First-principles data

Calculations on an isolated neutral Ca–Mo atom pair (lowest electronic state found, relative to the separated-atom limit) with scalar-relativistic ωB97M-V (remark: not checked against measurements) yield an interaction energy at a separation of 1.2 Å of 51.08 eV, an interaction energy at a separation of 1.3 Å of 33.18 eV, an interaction energy at a separation of 1.4 Å of 21.27 eV, an interaction energy at a separation of 1.5 Å of 13.47 eV, an interaction energy at a separation of 1.6 Å of 8.474 eV and an interaction energy at a separation of 1.8 Å of 3.617 eV.

With scalar-relativistic ωB97M-V, we obtain for an isolated neutral B–As atom pair (lowest electronic state found, relative to the separated-atom limit) (remark: not checked against measurements) an interaction energy at a separation of 0.8 Å of 73.87 eV, an interaction energy at a separation of 0.9 Å of 46.85 eV, an interaction energy at a separation of 1 Å of 29.40 eV, an interaction energy at a separation of 1.1 Å of 17.64 eV, an interaction energy at a separation of 1.2 Å of 9.697 eV and an interaction energy at a separation of 1.3 Å of 4.485 eV.

With scalar-relativistic ωB97M-V, we obtain for an isolated neutral Ga–Xe atom pair (lowest electronic state found, relative to the separated-atom limit) (remark: not checked against measurements) an interaction energy at a separation of 2.2 Å of 2.760 eV, an interaction energy at a separation of 2.4 Å of 1.428 eV, an interaction energy at a separation of 2.6 Å of 0.713 eV, an interaction energy at a separation of 2.8 Å of 0.329 eV, an interaction energy at a separation of 3 Å of 0.126 eV and an interaction energy at a separation of 3.25 Å of 0.007 eV.

Calculations on an isolated neutral Ag–Te atom pair (lowest electronic state found, relative to the separated-atom limit) with scalar-relativistic ωB97M-V (remark: not checked against measurements) yield an interaction energy at a separation of 0.8 Å of 684.6 eV, an interaction energy at a separation of 0.9 Å of 435.0 eV, an interaction energy at a separation of 1 Å of 279.5 eV, an interaction energy at a separation of 1.1 Å of 178.4 eV, an interaction energy at a separation of 1.2 Å of 113.6 eV and an interaction energy at a separation of 1.3 Å of 72.74 eV.